First-principles data

Compound	Space group	System	Functional	Remark	Computed widest gap near the Fermi level [eV]	Computed gap between filled and empty levels [eV]	Net spin moment of the cell [μB]	Largest spin moment on one atom [μB]
Rb2OsF2Cl4	C2/m, monoclinic	point defect V_{Cl}⁰, 36-atom simulation cell	HSE06	doubtful: the run may have ended in a false, metastable or unconverged electronic or spin state	1.449	1.449	7	1.180